DFT results

- three-reactant thermal ALD of rhodium on the Rh(111) facet, with a Rh(CH2CHCH2)3 dose, then an O3 dose, then a H2 dose, doses: 10 Pa for 2 s then 100 Pa for 10 s then 100 Pa for 10 s, with 5 s purges: a mean-field microkinetic model on r2SCAN+rVV10//rev-vdW-DF2 (worse than guessing on published processes) (remark: this model missed its lab check; depends on steps whose barriers are unknown; the model has no sink for the precursor's carbon, so any that stays limits growth; the slab's lower magnetic state isn't used; self-limited growth) net areal density of Rh atoms added per cycle at 100 °C 0.72 atoms/nm², net areal density of Rh atoms added per cycle at 200 °C 1.3 atoms/nm², net areal density of Rh atoms added per cycle at 300 °C 1.3 atoms/nm², net areal density of Rh atoms added per cycle at 400 °C 1.3 atoms/nm²